DFT results

Crystal  System  Method  Remark  avg. bond length (stretching bonds) [Å]
a-SiO₂ terminated by OH at an areal density of 4.1 nm⁻²  band of the Si-O stretch of OH bonded to Si (mixed with the Si-O stretch of O bonded to Hf and Si; one mode per cell) at the reacting site before the step (O)2Hf(NEtMe)2* + H2O → (O)2Hf(NEtMe)(OH)* + HNEtMe (earlier: Hf(NEtMe)4 binds at O-H and loses NEtMe as HNEtMe, then the grafted group loses NEtMe as HNEtMe to another O-H), cell area 1.5 nm²  PBEsol  one small patch, and a learned potential made the glass  1.609